Computed values

Q: What does HSE06 give for Ni_W + H adatom pair in a suspended 2H-WSe2 monolayer (remark: such sites, shapes and spins missed their lab check)?
A: The distance from the Ni atom to its nearest neighbour, Se (charge +1) is 2.32 Å, the Bader charge of the Ni atom (charge +1) is 0.32 e, the distance from the H atom to its nearest neighbour, Se (charge +1) is 1.48 Å, the height of the H atom above the sheet's outer atomic plane (charge +1) is 1.22 Å, the Bader charge of the H atom (charge +1) is -0.08 e and the net spin moment (charge 0) is 1 μB.